Simulation summary

| compound | symmetry | case | theory | remark | result |
|---|---|---|---|---|---|
| orthorhombic Pt2Ni3Fe4 | Imm2, orthorhombic | - | MACE-MPA-0 (machine-learned potential) | - | modulus of rigidity (Hill average) 76.51 GPa; VRH Young's modulus 202.1 GPa; VRH Poisson's ratio 0.321; polycrystalline longitudinal elastic wave velocity vl 5.019 km/s; vt (polycrystal) 2.578 km/s; Debye temperature from elastic wave velocities 368.9 K |
| hexagonal Zr6SiP2 | P-62m, hexagonal | - | BEEF-vdW | - | enthalpy of formation -0.95 eV/atom |
| CaZrSiGeO7 | P1 | -0.8% biaxial strain in the (001) plane | DFT-r2SCAN | - | average volume per atom 12.9 A^3/atom |
| rhombohedral MgGeN2 (magnesium germanium nitride) | R-3m, rhombohedral | - | SevenNet-0 (machine-learned potential) | - | average volume per atom 9.9 A^3/atom |
| monoclinic V3BaO8 | C2/m, monoclinic | biaxially strained by +2% in the (001) plane | DFT-r2SCAN | - | theoretical Eg 0.00 eV |
| orthorhombic In2NiIr2Hf3Mg | Amm2, orthorhombic | - | r2SCAN+rVV10 | - | average volume per atom 17.7 A^3/atom |
| monoclinic ordered In0.75Al0.25P0.5Sb0.5 | Cm, monoclinic | - | SevenNet-0 (machine-learned potential) | - | average volume per atom 29.5 A^3/atom |
| cubic TlRhFeHf | F-43m, cubic | - | DFT (LDA) | - | density of states N(E) averaged over approximately EF ± 0.2 eV 0.279 states/eV per atom; ⟨vF⟩ 2.914 10⁵ m/s |
| orthorhombic Cr5Ta3 | Cmmm, orthorhombic | uniaxial ε_[010] = +3%, ε⊥ = 0 | OFR2 | - | density of states N(E) averaged over approximately EF ± 0.2 eV 0.726 states/eV per atom; elastic strain energy 12.33 meV atom⁻¹; uniaxial tensile stress (negative in compression) 9.476 GPa |
| rhombohedral Al2Hg3Se6 | R3, rhombohedral | - | r2SCAN+D4 | - | theoretical Eg 1.00 eV |
| orthorhombic Ni2RhCr | F222, orthorhombic | biaxially strained by +2.4% in the (001) plane | DFT-r2SCAN | doubtful | reflectivity R(λ = 589 nm) 63.23 %; n(589 nm) 2.964; extinction coefficient at 589 nm 4.065; n(193 nm) 0.840; extinction coefficient at 193 nm 2.116 |
| monoclinic Cu3TlSe2 | C2/m, monoclinic | - | DFT-r2SCAN | - | enthalpy of formation -0.24 eV/atom |
| monoclinic Ta5Zr3N6 | C2/m, monoclinic | - | DFT-PBEsol | without LO-TO splitting | highest Γ-point phonon frequency 609 cm-1 |
| trigonal ordered Cd0.125Hg0.375Zn0.5Te | P3m1, trigonal | - | DFT (LDA) | - | average volume per atom 30.5 A^3/atom |
| trigonal Sn4CuCoNi2 | P-3m1, trigonal | - | SevenNet-l3i5 (machine-learned potential) | - | K0 105 GPa |
| Ta2Nb2SiC2 | R3m | R3m order with 14% unlike pairs | DFT-r2SCAN | - | enthalpy of formation -0.49 eV/atom |
| monoclinic ordered In0.5Al1.5S0.5Te2.5 | Cm, monoclinic | - | optB88-vdW | - | theoretical min. direct gap 0.832 eV |
| cubic CmPt2 | Fd-3m, cubic | P = 12 GPa | DFT-PBEsol | - | net spin moment 2.30 μ_B/atom |
| tetragonal CoPd2Hf | P4/mmm, tetragonal | - | DFT (LDA) | - | orbital magnetic moment of the most magnetic element 0.056 μB |
| SnH4 | I-43m | - | GLLB-SC | doubtful | me* 1.84 m0 |
| monoclinic Y6N5F | C2/m, monoclinic | biaxially strained by +2% in the (001) plane | DFT-r2SCAN | - | density of states N(E) averaged over approximately EF ± 0.4 eV 0.211 states/eV per atom; elastic strain energy 11.01 meV atom⁻¹; average in-plane stress (tensile positive) 6.018 GPa |
| monoclinic Se2S | P21, monoclinic | P = 4 GPa | rev-vdW-DF2 | - | hole conductivity effective mass (directional harmonic mean) 0.335 m0 |
| orthorhombic CH2ClI | Pna21, orthorhombic | +1% equibiaxial strain in (001), other strain components zero | rVV10 | - | hole conductivity effective mass (directional harmonic mean) 2.780 m0; elastic strain energy 0.278 meV atom⁻¹; average in-plane stress (tensile positive) 0.225 GPa |
| orthorhombic InZn5Sc2 | Amm2, orthorhombic | - | MACE-MPA-0 (machine-learned potential) | - | K0 64 GPa |
| trigonal AgAuF6 | P3, trigonal | - | optB88-vdW | doubtful: it includes the strain energy of another functional's geometry | total energy with respect to the R-3-ordered phase 64.00 meV atom⁻¹ |
| hexagonal Li3Dy3Si2Ge | P-62m, hexagonal | - | MACE-MPA-0 (machine-learned potential) | - | average volume per atom 20.1 A^3/atom |
| rhombohedral InAlTe3 | R3m, rhombohedral | - | r2SCAN+D3(BJ) | - | enthalpy of formation -0.42 eV/atom |
| monoclinic Mn2Pt3Co4 | C2/m, monoclinic | biaxially strained by -1.2% in the (001) plane | DFT-PBEsol | - | net spin moment 1.42 μ_B/atom |
| trigonal Si2Ge3C | P3m1, trigonal | - | MACE-MPA-0 (machine-learned potential) | - | modulus of rigidity (Hill average) 32.16 GPa; VRH Young's modulus 86.13 GPa; C11 132.2 GPa; C12 69.67 GPa; C13 58.74 GPa; C33 166.1 GPa |
| trigonal In5Cu3Co2 | P3m1, trigonal | P = 4 GPa | DFT-PBEsol | - | net spin moment 0.16 μ_B/atom |
| rhombohedral WNb4Se10 | R3m, rhombohedral | biaxially strained by +3% in the (0001) plane | r2SCAN+rVV10 | - | average volume per atom 22.8 A^3/atom |
| trigonal AlGeP | P3m1, trigonal | - | DFT-r2SCAN | - | enthalpy of formation -0.43 eV/atom |